First-principles data

compound & space group & method & result \\
\hline
AlCa$_2$O$_6$Rh & C2/m, monoclinic & r2SCAN meta-GGA & mean Bader charge (Ca) 1.61 e; mean Bader charge (Al) 2.60 e; mean Bader charge (Rh) 1.82 e; mean Bader charge (O) -1.27 e \\
AlCsPbSe$_3$ & Cmcm, orthorhombic & r2SCAN+rVV10 & electrons per atom (filled shells, Cs 5p) 6.0; band centre from the valence band top (filled shells, Cs 5p) -8.66 eV; electrons per atom (filled shells, Pb 6s) 2.0; band centre from the valence band top (filled shells, Pb 6s) -6.98 eV; electrons per atom (filled shells, Pb 6p) 1.6; electrons per atom (filled shells, Al 3p) 1.7 \\
CaCo$_4$Ge$_6$ & I$\bar{4}$2m, tetragonal & r2SCAN meta-GGA & mean interband ε2 from 800 to 2500 nm 12 \\
NaPuF5 & P-1 & r2SCAN+U & volume 14.0 Å³/atom \\
AmFeKO$_6$Sr & F$\bar{4}$3m, cubic & HSE06 hybrid DFT & calculated least direct gap 1.84 eV \\
AgCaF$_6$Rh & P4$_2$nm, tetragonal & r2SCAN meta-GGA & electrons per atom (filled shells, Ag 4d) 9.9; band centre from the valence band top (filled shells, Ag 4d) -1.11 eV; electrons per atom (filled shells, Rh 4d) 7.0; band centre from the valence band top (filled shells, Rh 4d) -2.05 eV; electrons per atom (filled shells, F 2p) 5.7; band centre from the valence band top (filled shells, F 2p) -4.67 eV \\
Ca$_2$MgZn$_{16}$ & R3m, rhombohedral & r2SCAN meta-GGA & states at the Fermi level per eV per atom of its element (Ca 3d) 0.66; states at the Fermi level per eV per atom of its element (Zn 3d) 0.008 \\
CaMg$_2$Rh$_2$ & P4/mbm, tetragonal & r2SCAN meta-GGA & energy of formation -0.39 eV/atom \\